Calculated properties

Task: estimate the optB86b-vdW result for Co5 Mn1 Pt2 [I4/mmm] (remark: doubtful).
Answer: mixing energy relative to Co₃Pt and Mn₃Pt in the Pm3̄m structure -2.131 meV per atom